Computed values

SrMnNpO5 [P-1, triclinic]
functional: r²SCAN+U
electron DOS mass m_de: 2.6 m_0
effective density of states in the conduction band at 300 K: 1e+20 per cm³
energy separation to the next conduction band of the same spin: 0.06 eV
spin splitting between the conduction band edges: 0.39 eV
m_h*: 3.3 m_0
hole density-of-states effective mass: 2.8 m_0

Pb2Mn2O5 [Pnma, orthorhombic]
functional: r²SCAN+U
electron DOS mass m_de: 1.5 m_0
effective density of states in the conduction band at 300 K: 4.8e+19 per cm³
energy separation to the next conduction band of the same spin: 0.18 eV
m_h*: 3.1 m_0
hole density-of-states effective mass: 6.0 m_0
valence-band effective DOS at 300 K: 3.7e+20 per cm³

Rb2Pm2HfTe6 [C2/m, monoclinic]
functional: r²SCAN+rVV10
electron DOS mass m_de: 1.1 m_0
effective density of states in the conduction band at 300 K: 2.7e+19 per cm³
splitting between the lowest and second-lowest conduction bands: 0.12 eV
m_h*: 0.49 m_0
hole density-of-states effective mass: 0.95 m_0
valence-band effective DOS at 300 K: 2.3e+19 per cm³

Ba2CeReO6 [C2/m, monoclinic]
functional: r²SCAN+U
electron DOS mass m_de: 9.8 m_0
effective density of states in the conduction band at 300 K: 7.7e+20 per cm³
energy separation to the next conduction band of the same spin: 0.03 eV
m_h*: 0.98 m_0
hole density-of-states effective mass: 2.0 m_0
valence-band effective DOS at 300 K: 6.9e+19 per cm³

MgSe2 [P6_3/mmc, hexagonal]
functional: r²SCAN+rVV10
electron DOS mass m_de: 0.13 m_0
effective density of states in the conduction band at 300 K: 1.2e+18 per cm³
splitting between the lowest and second-lowest conduction bands: 2.39 eV
m_h*: 0.72 m_0
hole density-of-states effective mass: 3.5 m_0
valence-band effective DOS at 300 K: 1.6e+20 per cm³

GeS2 [Ibam, orthorhombic]
functional: r²SCAN+rVV10
electron DOS mass m_de: 0.64 m_0
effective density of states in the conduction band at 300 K: 1.3e+19 per cm³
splitting between the lowest and second-lowest conduction bands: 1.76 eV
m_h*: 2.2 m_0
hole density-of-states effective mass: 3.3 m_0
valence-band effective DOS at 300 K: 1.5e+20 per cm³

SrLaReN4 [P21/m]
functional: r²SCAN
electron DOS mass m_de: 2.3 m_0
effective density of states in the conduction band at 300 K: 8.7e+19 per cm³
splitting between the lowest and second-lowest conduction bands: 0.26 eV
m_h*: 7.8 m_0
hole density-of-states effective mass: 9.9 m_0
valence-band effective DOS at 300 K: 7.9e+20 per cm³

Ba6Sn7S20 [C2/c, monoclinic]
functional: r²SCAN+rVV10
electron DOS mass m_de: 1.6 m_0
effective density of states in the conduction band at 300 K: 5.3e+19 per cm³
splitting between the lowest and second-lowest conduction bands: 0.05 eV
m_h*: 2.6 m_0
hole density-of-states effective mass: 2.2 m_0
valence-band effective DOS at 300 K: 7.9e+19 per cm³

Mg3V2Si4O14 [C2/c, monoclinic]
functional: r²SCAN+U
electron DOS mass m_de: 11 m_0
effective density of states in the conduction band at 300 K: 9.3e+20 per cm³
energy separation to the next conduction band of the same spin: 0.00 eV
spin splitting between the conduction band edges: 0.93 eV
m_h*: 5.8 m_0
hole density-of-states effective mass: 6.5 m_0

CsMnCl3 [R-3m, rhombohedral]
functional: r²SCAN+U+rVV10
electron DOS mass m_de: 5.6 m_0
effective density of states in the conduction band at 300 K: 3.3e+20 per cm³
energy separation to the next conduction band of the same spin: 0.02 eV
m_h*: 8.5 m_0
hole density-of-states effective mass: 12 m_0
valence-band effective DOS at 300 K: 1e+21 per cm³

RbKSe5 [Cm, monoclinic]
functional: r²SCAN+rVV10
electron DOS mass m_de: 1.5 m_0
effective density of states in the conduction band at 300 K: 4.4e+19 per cm³
splitting between the lowest and second-lowest conduction bands: 0.54 eV
m_h*: 0.49 m_0
hole density-of-states effective mass: 0.59 m_0
valence-band effective DOS at 300 K: 1.1e+19 per cm³

Ca2ZnSnO5 [Cmc2_1, orthorhombic]
functional: r²SCAN
electron DOS mass m_de: 0.33 m_0
effective density of states in the conduction band at 300 K: 4.8e+18 per cm³
splitting between the lowest and second-lowest conduction bands: 1.26 eV
m_h*: 3.4 m_0
hole density-of-states effective mass: 5.1 m_0
valence-band effective DOS at 300 K: 2.9e+20 per cm³